Relaxed structures from a DFT study of interstitial F near the interface of amorphous HfO2 on amorphous InGaZn4O7

They can include metastable forms and reference structures, such as a clean host or a free molecule. Learned potentials proposed many of the starting structures, and made any amorphous part.

A periodic cell (FGa11Hf40In11O157Zn44, charge +2, net moment 1 μB), relaxed in HSE06:
264
Lattice="11 0 0 0 11 0 0 0 26.5684" pbc="T T T"
O 4.398 8.652 0.077
O 2.967 6.509 0.635
O 10.957 7.14 0.564
In 1.467 2.57 0.846
O 6.751 9.005 0.922
O 9.712 9.517 0.912
Zn 0.111 10.852 1.037
Zn 7.363 7.164 1.143
O 1.899 10.044 1.172
O 6.174 5.627 1.354
Zn 2.873 8.42 1.403
O 5.167 0.026 1.49
Zn 6.008 1.779 1.463
O 1.324 4.524 1.462
In 7.986 10.503 1.608
O 10.863 1.62 2.01
Zn 4.408 6.073 1.987
Zn 3.312 0.11 2.084
Zn 10.171 7.928 2.213
O 7.832 1.432 2.317
O 2.616 1.889 2.453
O 5.35 3.271 2.459
Zn 5.512 9.184 2.518
O 8.866 4.137 2.684
Zn 6.884 4.386 2.719
Ga 9.306 2.387 2.78
O 8.429 7.271 2.807
O 4.183 7.859 2.853
Zn 1.472 5.197 3.222
O 3.465 5.443 3.613
O 7.031 9.963 3.58
Zn 0.988 1.871 3.721
In 3.742 3.234 3.706
O 0.102 6.514 3.661
O 10.269 9.185 3.927
O 3.951 10.598 3.951
In 9.021 5.713 4.135
Zn 5.75 0.232 4.393
O 1.736 3.552 4.42
O 9.966 1.89 4.501
Zn 8.209 8.701 4.473
O 7.063 4.882 4.621
Ga 3.6 7.067 4.609
O 2.171 8.366 4.575
Zn 10.145 10.954 4.74
Ga 0.391 7.95 4.786
O 5.022 2.101 4.997
O 1.275 0.324 5.081
Ga 2.731 10.047 5.147
Zn 6.375 3.372 5.531
O 8.258 7.188 5.683
O 5.045 7.412 5.683
Zn 1.035 4.684 5.91
O 10.031 4.961 5.856
Zn 9.56 3.065 6.108
Zn 6.499 6.152 6.089
O 8.882 10.401 6.102
O 2.373 6.091 6.26
O 5.993 10.87 6.374
Ga 1.184 1.35 6.647
O 0.065 7.913 6.58
Zn 4.66 1.343 6.747
O 7.766 2.42 6.736
Zn 5.345 8.995 6.763
Ga 7.677 0.511 6.932
O 0.457 2.991 6.915
O 5.352 4.511 6.905
O 3.297 9.527 6.856
In 9.443 6.553 7.33
O 2.85 1.14 7.399
Zn 10.177 9.55 7.361
Zn 3.688 5.284 7.484
Zn 1.964 7.628 7.559
O 0.121 0.271 7.696
O 7.616 5.513 8.009
O 6.329 8.343 8.372
Ga 2.647 10.445 8.445
O 5.231 2.018 8.501
In 6.559 3.658 8.457
O 7.697 0.259 8.738
Zn 0.623 3.876 8.72
O 10.648 5.554 8.742
O 9.391 8.371 8.745
O 1.463 9.06 8.83
O 2.593 4.131 8.884
O 3.484 6.877 8.851
Zn 3.305 2.336 9.2
Ga 0.231 0.892 9.435
Zn 4.624 8.331 9.476
Zn 5.734 0.491 9.555
In 6.717 6.439 9.623
O 4.178 10.225 9.578
O 2.033 0.739 9.818
O 10.672 2.563 9.791
In 7.713 9.33 9.775
O 5.331 4.872 10.05
In 10.944 8.905 10.285
In 3.288 5.487 10.434
O 10.118 10.834 10.381
Zn 8.189 1.332 10.453
O 7.326 3.108 10.451
Ga 10.219 5.894 10.468
O 8.383 6.095 10.91
O 6.035 7.938 10.88
O 4.015 2.073 11.054
O 0.474 7.084 11.093
O 6.863 10.925 11.052
Zn 5.513 3.32 11.382
O 8.905 8.85 11.479
In 3.32 10.915 11.49
Zn 10.667 2.593 11.738
Zn 8.358 4.26 11.699
O 10.35 4.523 11.717
O 1.581 9.749 11.909
O 2.245 4.586 12.03
O 3.679 6.848 12.079
Zn 2.041 7.908 12.165
Zn 9.429 10.585 12.229
O 9.023 1.547 12.31
Zn 2.592 2.635 12.295
Zn 8.228 7.399 12.53
Ga 5.142 7.86 12.578
O 4.692 9.656 12.595
O 0.908 1.772 12.93
Zn 6.379 10.675 12.905
Zn 0.585 5.41 12.99
O 5.074 3.942 13.223
O 3.6 0.817 13.416
O 6.509 6.937 13.461
Zn 3.393 5.021 13.643
O 6.492 1.518 13.705
O 8.146 4.048 13.652
Zn 1.065 10.828 13.657
O 1.391 7.065 13.784
Ga 8.209 2.187 13.882
O 9.52 6.727 13.871
O 10.191 9.957 13.886
Zn 6.427 4.983 14.075
O 2.812 3.116 14.27
Zn 10.791 8.129 14.322
O 7.188 9.501 14.267
Hf 4.687 2.098 14.532
O 10.9 4.279 14.575
Zn 4.041 10.139 14.567
O 4.497 8.121 14.754
Hf 1.024 2.635 14.933
O 2.135 9.64 14.876
Hf 9.306 5.329 15.242
O 9.278 1.556 15.259
Hf 2.556 7.657 15.433
Hf 8.749 10.254 15.38
O 3.068 5.688 15.497
Hf 6.52 7.81 15.517
O 0.975 0.798 15.567
O 7.293 5.831 15.684
O 4.73 0.55 15.923
O 5.83 3.53 15.969
O 8.458 8.306 16.143
O 4.429 3.315 16.187
O 0.628 7.873 16.182
F 8.347 3.728 16.271
O 7.485 0.429 16.468
O 10.247 9.938 16.643
O 1.645 3.315 16.779
Hf 1.301 10.247 16.853
O 5.413 6.599 17.047
O 5.871 9.107 16.991
O 9.772 5.962 17.088
Hf 3.154 4.638 17.239
O 2.904 8.773 17.181
Hf 8.689 1.929 17.353
Hf 6.594 4.898 17.538
Hf 10.103 7.97 17.502
Hf 5.798 0.086 17.563
O 1.936 0.679 18.067
O 10.18 3.451 18.176
Hf 4.484 7.99 18.176
O 10.198 0.968 18.283
O 7.347 3.07 18.387
O 4.853 4.351 18.449
O 2.924 6.296 18.381
Hf 0.888 2.279 18.497
O 0.363 9.323 18.671
O 7.733 5.964 18.837
O 7.618 0.531 18.859
O 8.743 8.716 18.931
O 4.747 9.929 18.95
O 5.116 1.547 19.169
O 2.306 3.829 19.155
Hf 9.603 5.109 19.223
O 0.174 6.719 19.236
Hf 9.361 10.612 19.618
O 5.62 7.463 19.84
Hf 4.198 3.261 20.065
Hf 1.805 5.704 20.118
Hf 7.243 2.091 20.323
Hf 7.681 7.683 20.294
Hf 1.115 8.87 20.422
Hf 4.401 0.032 20.54
O 0.662 2.027 20.524
O 8.635 3.728 20.52
O 2.433 10.366 20.625
O 2.704 7.588 20.704
O 9.001 1.193 20.837
O 10.968 4.671 20.764
O 8.983 6.428 21.027
O 5.886 3.47 21.101
O 10.893 10.406 21.072
O 3.372 1.715 21.182
O 3.524 4.967 21.181
O 8.371 9.571 21.288
O 6.222 0.543 21.362
Hf 10.057 2.779 21.582
Hf 4.714 7.442 21.682
Hf 1.597 0.778 21.866
O 4.748 9.5 21.882
O 10.991 7.999 22.038
O 6.734 8.024 22.154
O 1.392 5.93 22.341
Hf 10.218 5.925 22.531
O 5.769 5.925 22.619
O 7.81 2.546 22.726
Hf 6.655 10.069 22.673
Hf 9.963 9.861 22.896
O 10.858 1.202 22.971
O 1.766 3.197 22.985
Hf 6.524 4.093 22.982
Hf 2.937 4.677 23.133
O 1.526 9.755 23.059
O 10.331 3.971 23.219
O 3.586 7.322 23.366
Hf 1.564 7.724 23.446
O 4.615 3.507 23.604
O 8.255 5.432 23.572
O 8.33 10.873 23.583
O 2.414 0.938 23.793
O 8.915 8.225 23.752
Hf 7.135 7.128 24.094
O 5.75 0.649 24.206
Hf 0.538 2.49 24.522
O 10.991 6.745 24.489
O 6.136 8.952 24.479
Hf 7.766 1.498 24.641
Hf 4.023 1.845 24.703
O 10.757 9.728 24.827
Zn 9.153 4.151 24.909
O 2.485 5.678 24.85
O 7.046 3.508 25.035
O 9.52 2.19 25.128
Hf 1.847 10.427 25.116
O 5.623 6.172 25.23
O 2.137 8.402 25.276
Hf 3.913 7.175 25.461
O 2.5 2.88 25.617
Hf 9.868 8.117 25.676
O 3.712 0.082 25.753
O 0.052 4.118 25.752
O 8.182 7.073 25.924
O 0.799 0.955 26.027
Hf 5.588 10.206 26.058
O 7.285 0.429 26.335
O 5.23 2.7 26.322
Zn 5.976 4.565 26.308
Hf 1.121 5.691 26.405

A periodic cell (FGa22Hf80In22O314Zn88, charge +1), relaxed in HSE06:
527
Lattice="11 11 0 -11 11 0 0 0 26.5684" pbc="T T T"
O -6.591 8.603 0.09
O 4.408 8.611 0.095
O 2.96 6.474 0.636
O -0.046 7.122 0.553
O 2.959 17.472 0.618
O -0.035 18.123 0.553
In 1.525 2.525 0.817
O -4.214 8.971 0.894
O 6.774 8.966 0.922
O -1.276 9.504 0.89
In 1.497 13.53 0.851
O -1.277 20.506 0.892
Zn 0.169 21.803 1.026
Zn -3.657 7.102 1.094
Zn 0.154 10.808 1.054
Zn -3.645 18.105 1.12
O -4.831 5.546 1.307
O -4.826 16.553 1.325
O 1.319 4.479 1.426
Zn -8.139 8.382 1.368
Zn 2.879 8.376 1.409
O 1.892 9.987 1.377
Zn -5.083 12.79 1.416
Zn 5.896 12.793 1.439
O -9.136 9.971 1.48
O -5.821 10.975 1.505
O 5.172 10.975 1.516
O 1.312 15.488 1.468
In -3.01 10.514 1.558
In 7.983 10.506 1.579
Zn 4.41 17.009 1.94
O -0.113 1.602 1.986
Zn 4.425 6.036 1.97
O -0.119 12.596 2.019
Zn -7.668 11.064 2.141
Zn -0.834 7.919 2.183
Zn 3.327 11.07 2.153
Zn -0.819 18.923 2.199
O -3.167 12.434 2.273
O 7.824 12.435 2.273
O -8.353 12.871 2.445
Zn 5.539 9.146 2.505
Zn -5.449 9.172 2.48
O 2.634 12.872 2.477
O -5.587 14.217 2.591
O 5.387 14.243 2.591
Ga -1.684 2.357 2.739
O -2.106 4.115 2.675
Zn -4.084 4.367 2.696
O -2.105 15.123 2.692
Zn -4.084 15.366 2.71
O -2.574 7.233 2.774
O -6.755 7.826 2.805
Ga -1.689 13.365 2.761
O -2.56 18.241 2.796
O 4.221 7.816 2.865
Zn 1.478 5.169 3.18
Zn 1.478 16.175 3.227
O 3.459 5.419 3.597
O 7.053 9.949 3.581
O -3.946 9.96 3.565
O 3.459 16.451 3.619
Zn 0.993 1.838 3.689
O 0.114 6.491 3.655
Zn 0.991 12.85 3.726
In -7.257 14.216 3.724
O 0.113 17.491 3.679
In 3.739 14.213 3.751
O -0.738 9.158 3.918
O -0.723 20.153 3.942
O -7.008 10.558 3.991
O 3.965 10.581 4.014
In -1.958 5.69 4.112
In -1.965 16.696 4.137
O 1.726 3.524 4.402
Zn -2.794 8.653 4.399
Zn 8.214 8.661 4.442
Zn -5.223 11.231 4.392
Zn 5.768 11.184 4.424
O 1.736 14.532 4.442
O -1.037 1.862 4.478
O -1.04 12.874 4.495
Ga 3.689 18.121 4.499
O -3.909 4.866 4.621
Ga 3.608 7.041 4.601
O 2.182 8.35 4.579
O -3.922 15.872 4.63
O 2.204 19.331 4.615
Zn -0.864 10.937 4.707
Zn 10.136 10.93 4.73
Ga 0.402 7.934 4.773
Ga 0.413 18.925 4.8
O -5.999 13.077 5.042
O 5.019 13.061 5.043
O -9.712 11.309 5.081
O 1.268 11.297 5.097
Ga -8.26 10.034 5.161
Ga 2.728 10.022 5.181
Zn -4.642 14.362 5.514
Zn 6.367 14.352 5.491
O -2.724 7.182 5.654
O -5.941 7.403 5.67
O 5.03 7.384 5.712
O -2.745 18.18 5.689
O -0.965 4.942 5.846
Zn 1.038 4.67 5.879
Zn 1.006 15.643 5.939
O -0.989 15.935 5.872
Zn -1.443 3.039 6.077
Zn -4.484 6.136 6.074
O -2.103 10.436 6.104
O 8.893 10.41 6.121
Zn -1.451 14.038 6.101
Zn -4.498 17.14 6.081
O 2.369 6.072 6.226
O 5.99 10.81 6.411
O -4.99 10.87 6.381
O 2.274 17.021 6.398
Ga 1.187 1.342 6.639
O 0.083 7.923 6.576
O 0.042 18.908 6.59
Zn -5.653 9.001 6.739
Ga 1.186 12.315 6.666
O -3.244 13.425 6.748
O 7.764 13.398 6.739
Zn -6.342 12.317 6.778
Zn 4.672 12.292 6.775
O 0.453 2.98 6.901
Zn 5.302 8.932 6.865
O 3.261 9.481 6.901
O -7.663 9.572 6.867
Ga -3.317 11.522 6.938
O 0.439 13.947 6.938
O -5.647 15.501 6.911
O 5.357 15.508 6.892
Ga 7.663 11.482 6.956
In -1.541 6.548 7.298
Zn -0.836 9.556 7.326
In -1.565 17.541 7.339
O 2.857 12.101 7.408
O -8.159 12.161 7.425
Zn -0.841 20.543 7.378
Zn 3.7 5.311 7.464
Zn 2.009 7.655 7.545
Zn 3.685 16.257 7.479
Zn 1.883 18.537 7.641
O 0.139 0.258 7.702
O 0.143 11.24 7.735
O -3.366 5.511 7.975
O -3.389 16.522 8.031
O -4.675 8.339 8.338
Ga -8.354 10.44 8.445
In 6.587 14.639 8.416
O 6.253 8.322 8.482
Ga 2.663 10.433 8.505
O -5.778 13.033 8.529
O 5.251 13.004 8.507
In -4.446 14.676 8.469
Zn 0.63 3.886 8.692
O -0.323 5.579 8.719
O -1.644 8.381 8.708
O -3.305 11.265 8.745
Zn 0.633 14.867 8.73
O -0.337 16.552 8.744
O 3.497 6.864 8.776
O 7.686 11.231 8.763
O -1.624 19.378 8.776
O 1.463 20.051 8.84
O 2.585 4.144 8.918
O 1.486 9.044 8.897
O 2.603 15.11 8.913
O 3.49 17.867 8.876
Zn 3.326 13.326 9.212
Zn -7.704 13.35 9.214
Ga 0.237 0.904 9.429
Zn -6.384 8.341 9.44
Ga 0.259 11.903 9.46
In -4.265 6.439 9.587
O -6.82 10.24 9.583
O 4.193 10.223 9.645
Zn -5.263 11.506 9.566
Zn 5.748 11.497 9.611
In -4.277 17.481 9.643
Zn 4.553 8.288 9.722
O -0.321 2.579 9.773
In -3.328 9.334 9.77
O -8.968 11.736 9.83
O 2.059 11.768 9.834
O -0.316 13.568 9.827
In 7.711 9.335 9.858
O 5.366 15.871 10.024
O -5.663 15.923 10.101
In -0.136 8.906 10.215
In -0.058 19.93 10.316
In 3.284 5.546 10.424
Ga -0.742 5.909 10.446
O -0.879 10.852 10.382
O 10.113 10.882 10.399
Zn 8.255 12.332 10.447
O 7.389 14.112 10.399
In 3.319 16.467 10.439
Zn -2.789 12.35 10.451
O -3.688 14.117 10.463
Ga -0.745 16.905 10.476
O -4.957 7.953 10.827
O -2.582 6.107 10.867
O -2.581 17.093 10.902
O 6.271 8.015 11.008
O 4.092 13.08 11.041
O 0.449 7.146 11.095
O -4.128 10.949 11.056
O 6.913 10.992 11.119
O -7.028 13.128 11.089
O 0.534 18.087 11.054
Zn 5.589 14.326 11.348
Zn -5.508 14.356 11.414
O -2.103 8.862 11.454
In -7.701 10.945 11.494
O -1.996 19.874 11.524
Zn -2.585 4.27 11.639
O 3.739 7.345 11.567
In 3.375 10.993 11.557
Zn -0.313 2.609 11.722
O -0.567 4.549 11.691
Zn -2.606 15.261 11.679
O -0.607 15.537 11.732
Zn -0.256 13.608 11.782
O -9.43 9.753 11.914
O 1.618 9.915 11.996
O 2.355 4.748 12.132
Zn 2.013 8.044 12.092
O 2.317 15.565 12.061
O 3.715 17.838 12.093
Zn -1.564 10.595 12.217
Zn 2.066 18.912 12.156
Zn 2.566 2.721 12.322
Zn 9.465 10.623 12.284
O -1.944 12.572 12.303
O 9.058 12.583 12.335
Zn 2.765 13.647 12.414
Zn -2.696 7.383 12.528
Ga -5.828 7.894 12.532
O -6.314 9.668 12.544
Zn -2.808 18.416 12.5
Ga 5.16 7.989 12.628
O 4.777 9.803 12.67
O 0.908 1.788 12.928
Zn -4.648 10.703 12.896
Zn 0.54 5.509 13.05
Zn 6.454 10.81 12.992
O 1.017 12.866 12.993
Zn 0.653 16.391 12.998
O 5.18 14.991 13.164
O -5.958 14.951 13.275
O -4.449 7.011 13.399
O -7.394 11.789 13.432
O 6.479 6.94 13.475
O 3.754 11.998 13.464
O -2.794 4.129 13.566
O -2.852 15.052 13.628
Zn 3.519 16.11 13.599
O 1.457 7.181 13.728
Zn -9.904 10.826 13.689
Zn 1.047 10.898 13.7
O -4.538 12.544 13.681
O 1.397 18.067 13.759
Zn 3.338 4.895 13.863
O -1.432 6.697 13.866
O -0.803 9.984 13.869
O 6.627 12.624 13.872
Ga -2.812 13.193 13.858
Ga 8.346 13.308 13.926
O -1.508 17.734 13.864
Zn -4.491 5.086 13.973
O -0.794 20.968 13.951
Zn -4.575 15.987 14.072
O 2.742 3.049 14.305
Zn -0.23 8.144 14.308
O 7.217 9.524 14.299
O -3.84 9.554 14.263
Zn -0.206 19.108 14.309
O 2.976 14.222 14.411
O -0.069 4.357 14.608
Zn -6.954 10.135 14.572
Zn 4.081 10.311 14.605
Hf -6.339 13.079 14.563
O -0.049 15.29 14.6
O -6.482 8.148 14.725
O 4.492 8.136 14.663
Hf 4.85 13.276 14.674
O -8.85 9.613 14.867
O 2.206 9.782 14.934
Hf 0.894 2.591 14.971
Hf 1.158 13.724 14.984
O -1.442 1.784 15.23
O -1.792 12.516 15.234
Hf -1.695 16.316 15.215
Hf -1.711 5.301 15.346
Hf 2.569 7.746 15.402
Hf -2.271 10.312 15.351
O 3.125 16.718 15.432
Hf 2.568 18.651 15.432
Hf -4.502 7.849 15.511
Hf 6.538 7.809 15.515
Hf 8.788 10.183 15.467
O 2.992 5.755 15.566
O -3.738 5.921 15.609
O -9.969 11.748 15.584
O 0.936 11.899 15.613
O -3.706 16.818 15.673
O -6.284 11.562 15.962
O 4.81 11.719 16.006
O -5.165 14.486 15.989
O 0.632 7.971 16.136
O -2.534 8.348 16.11
O -6.592 14.426 16.111
O 5.125 14.788 16.058
F -2.655 14.7 16.237
O 0.64 18.824 16.159
O -2.527 19.286 16.166
O -2.804 3.817 16.256
O -3.533 11.421 16.504
O 7.637 11.504 16.478
O -0.767 10.013 16.604
O -0.708 20.897 16.742
O 1.62 3.296 16.779
O 1.841 14.33 16.812
O 5.872 9.145 16.936
Hf -9.654 10.216 16.898
Hf 1.294 10.301 16.86
O -5.626 6.564 17.027
O 5.432 6.627 17.02
O -5.12 9.092 17.021
O -1.165 6.049 17.144
Hf 3.403 15.639 17.137
O -1.261 16.931 17.053
O -8.063 8.763 17.159
O 2.9 8.764 17.192
Hf 8.768 13.125 17.239
Hf 3.119 4.648 17.279
Hf -4.398 4.748 17.38
Hf -2.302 12.921 17.364
Hf -0.923 8.067 17.454
Hf -4.396 15.888 17.528
Hf -5.203 11.081 17.602
Hf 5.892 11.102 17.625
Hf -0.809 18.889 17.559
O -0.801 3.515 18.139
O -9.07 11.674 18.098
O 1.988 11.694 18.062
O -0.761 14.44 18.107
Hf -6.514 7.936 18.185
Hf 4.499 7.994 18.17
O -0.828 1.013 18.284
O -0.784 11.981 18.293
O 7.25 13.886 18.329
O 2.966 17.247 18.315
O 2.966 6.294 18.443
O -3.601 14.102 18.403
O -6.146 15.346 18.414
Hf 0.87 2.273 18.513
Hf 0.947 13.299 18.492
O 4.896 15.283 18.517
O 0.313 9.4 18.646
O 0.523 20.2 18.697
O -3.315 5.872 18.758
O -3.271 16.947 18.824
O -2.278 8.724 18.902
O 4.772 9.919 18.925
O -3.359 11.554 18.884
O -2.181 19.665 18.946
O -6.261 9.918 18.97
O 7.507 11.309 18.967
O 0.15 17.587 19.13
O 2.301 3.838 19.157
Hf -1.451 5.144 19.217
O -5.866 12.542 19.157
O 5.107 12.51 19.198
O 2.332 14.811 19.193
Hf -1.403 16.058 19.195
O 0.297 6.865 19.369
Hf -1.606 10.613 19.613
Hf 9.334 10.614 19.584
O -5.377 7.444 19.839
O 5.624 7.461 19.836
Hf 4.18 14.237 20.092
Hf -6.767 14.277 20.061
Hf 1.823 16.681 20.056
Hf 1.811 5.688 20.178
Hf -3.344 7.702 20.277
Hf 7.189 13.019 20.296
Hf -3.304 18.68 20.301
O -2.391 3.696 20.414
Hf 1.07 8.771 20.378
Hf -3.718 13.084 20.388
O 0.602 2.07 20.524
Hf -6.593 11.049 20.545
Hf 4.385 10.984 20.54
O 0.715 12.96 20.496
O -2.303 14.684 20.532
Hf 1.182 19.947 20.519
O 2.426 10.291 20.58
O -8.558 10.464 20.641
O 2.731 18.582 20.629
O -0.003 15.635 20.737
O -0.086 4.703 20.771
O 2.698 7.552 20.784
O 8.965 12.174 20.812
O -2.017 6.448 20.948
O -1.951 12.169 20.866
O -1.989 17.407 20.969
O -0.134 21.43 21.044
O -0.104 10.333 21.07
O -7.613 12.772 21.141
O 5.883 14.421 21.117
O -5.084 14.506 21.075
O 3.516 4.911 21.233
O 3.369 12.653 21.201
O 3.525 15.967 21.192
O -2.648 9.552 21.266
O 8.37 9.551 21.289
O -4.779 11.533 21.373
O 6.186 11.529 21.404
Hf -1.038 2.783 21.585
Hf -0.841 13.746 21.561
Hf -6.299 7.419 21.68
Hf 4.713 7.42 21.696
O -6.266 9.486 21.865
O 4.751 9.472 21.883
Hf 1.629 11.692 21.874
Hf -9.393 11.894 21.876
O -0.029 18.985 22.039
O -4.278 8.008 22.148
O -0.013 7.978 22.07
O 6.742 8.003 22.158
O 1.387 16.931 22.313
O 1.395 5.877 22.368
Hf -0.805 5.932 22.507
Hf -0.795 16.886 22.49
O -5.248 5.909 22.622
O 5.751 5.916 22.627
Hf -4.385 10.054 22.695
Hf 6.644 10.055 22.695
O -3.291 13.487 22.682
O 7.86 13.561 22.678
O 1.675 3.093 22.892
Hf -1.083 9.867 22.879
O -0.132 12.15 22.941
O 1.689 14.212 22.926
Hf -1.061 20.889 22.864
O -0.158 1.153 22.99
O -9.448 9.702 22.963
O 1.621 9.734 23.045
Hf -4.471 15.1 23.002
Hf 6.526 15.085 22.969
Hf 2.904 15.645 23.126
O -0.712 3.961 23.227
Hf 2.877 4.55 23.157
O -0.716 14.936 23.209
O 3.565 18.312 23.349
O -2.73 5.5 23.439
O 3.617 7.358 23.398
Hf 1.59 7.7 23.442
O -2.729 16.494 23.466
Hf 1.523 18.683 23.467
O -2.702 10.876 23.56
O 8.317 10.911 23.556
O -6.388 14.478 23.625
O 4.601 14.502 23.626
O -8.479 11.905 23.731
O -2.124 8.251 23.762
O 2.374 11.984 23.817
O -2.132 19.29 23.791
Hf -3.883 7.098 24.091
Hf -3.865 18.109 24.104
O -5.272 11.59 24.219
O 5.745 11.632 24.22
Hf 0.454 2.49 24.531
O -0.017 6.739 24.481
O -4.915 8.907 24.477
O 6.109 8.929 24.488
Hf 0.535 13.451 24.509
O -0.05 17.727 24.483
Hf -3.251 12.511 24.633
Hf 7.736 12.509 24.652
O 2.474 5.665 24.825
O -0.233 9.709 24.774
O 2.431 16.702 24.821
O -0.202 20.697 24.771
Zn -1.898 4.17 24.915
Hf -6.907 12.86 24.856
Hf 4.071 12.888 24.854
Zn -1.861 15.136 24.915
Hf -9.139 10.437 24.962
O -3.812 14.582 24.984
O 7.162 14.586 24.96
Hf 1.857 10.418 25.052
O -1.459 13.091 25.088
O -1.489 2.126 25.16
O -5.392 6.124 25.232
O 5.627 6.12 25.243
O 2.127 8.384 25.288
O 2.166 19.434 25.26
Hf -7.088 7.153 25.441
O 2.377 2.924 25.501
Hf 3.926 7.14 25.463
Hf -1.13 8.106 25.648
O 2.399 13.936 25.576
O -0.035 4.146 25.737
O -0.016 15.104 25.744
Hf -1.14 19.122 25.662
O -7.331 11.034 25.795
O 3.693 11.031 25.756
O -2.799 7.017 25.898
O -2.8 18.032 25.919
O 0.843 0.903 26.015
Hf -5.431 10.179 26.055
Hf 5.577 10.182 26.061
O 0.832 11.904 26.058
O -3.721 11.391 26.3
O 7.297 11.372 26.304
Zn -5.08 15.409 26.279
Zn 5.901 15.404 26.26
Hf 1.102 5.669 26.378
O -5.897 13.618 26.382
O 5.108 13.604 26.382
Hf 1.09 16.641 26.399
